DFT results

- Al3Ga3InAs7 in R3m, keeping the InGa3Al3P7 lattice: PBEsol B0 109 GPa